Within HSE06 on r2SCAN geometries, an O atom (neighbours Ga at 1.88 Å (which has 4 O), Ga at 1.89 Å (4 O), Ga at 2.01 Å (4 O); 2.16 Å from the defect) at an O vacancy holding one H (charge +1; as H on metal; the missing O was bonded to 2 In and 2 Ga; nearest metals Ga at 1.8 Å, In at 2.1 Å, Ga at 2.3 Å, In at 2.5 Å and In at 3.6 Å) in amorphous InGaZnO4 (cooled at 270 K/ps) (remark: such values missed their lab check; a learned potential made the glass) is found to have a C_Q (e²qQ/h) of ¹⁷O of 5.88 MHz and an electric field gradient asymmetry parameter of 0.37.